Computed values

DFT (PBEsol) predicts that the (001) facet of TaNi6Cu5 [P2/m] (film thickness 12.2 Å) has a mean density of states in a window of roughly ±0.2 eV centred on E_F of 0.618 states/eV per atom.
DFT (r2SCAN) predicts that Mn3Fe4Co2Ni [Pmmm] has a mean density of states in a window of roughly ±0.2 eV centred on E_F of 0.814 states/eV per atom, a spin polarization near E_F of -40.73 % and a max. atomic spin moment m_s of 3.185 μ_B.
hybrid DFT (HSE06) gives the (100) facet of HfNiGe [Pnma] (film thickness 9.7 Å) a mean density of states in a window of roughly ±0.2 eV centred on E_F of 0.315 states/eV per atom.
SG4 predicts that the (100) surface of SrNi2Si [Pmmn] (4.0 Å film) has a mean density of states in a window of roughly ±0.2 eV centred on E_F of 0.434 states/eV per atom.
DFT (PBEsol) gives CaScNi2Al4 [Amm2] a mean density of states in a window of roughly ±0.2 eV centred on E_F of 0.522 states/eV per atom, a Hill-averaged shear modulus G_H of 55.26 GPa, a Young's modulus (Voigt–Reuss–Hill average) of 137.5 GPa, a VRH Poisson's ratio of 0.244, a longitudinal wave velocity of the polycrystalline aggregate of 6.492 km s⁻¹ and a transverse wave speed c_T in a polycrystalline solid of 3.775 km s⁻¹.
TM predicts that the (110) facet of RuCuGa2 [P4/mmm] (film thickness 6.6 Å) has a mean density of states in a window of roughly ±0.2 eV centred on E_F of 0.425 states/eV per atom.
hybrid DFT (HSE06) predicts that the (0001) surface of AgCu8 [R-3] (6.3 Å film) has a mean density of states in a window of roughly ±0.2 eV centred on E_F of 0.228 states/eV per atom.
DFT-LDA predicts that the (110) facet of RuCo2Al3 [P4/mmm] (film thickness 8.2 Å) has a mean density of states in a window of roughly ±0.2 eV centred on E_F of 0.911 states/eV per atom.
DFT (PBEsol) predicts that WMo2Si6 [Fmmm] has a mean density of states in a window of roughly ±0.2 eV centred on E_F of 0.079 states/eV per atom.
DFT (PBEsol) predicts that FeN4 (iron tetranitride) [P-1] has a mean density of states in a window of roughly ±0.2 eV centred on E_F of 0.334 states/eV per atom, a spin polarization near E_F of -47.20 % and a max. atomic spin moment m_s of 0.121 μ_B.
DFT (r2SCAN) gives the (001) facet of PtSbTe [P213] (film thickness 6.5 Å) (remark: doubtful: the cells may differ in a second way, such as a distortion that only some of them made, so their differences needn't come from the stated change) a mean density of states in a window of roughly ±0.2 eV centred on E_F of 0.820 states/eV per atom.
DFT (PBEsol) predicts that a (10-10) surface slab of Au5Ag (approximately 9 Å in thickness, {11-20}-oriented in the parent hexagonal frame, nickel in place of the outermost gold) has a mean density of states in a window of roughly ±0.2 eV centred on E_F of 1.211 states/eV per atom, a spin polarization near E_F of -63.61 % and a max. atomic spin moment m_s of 0.664 μ_B.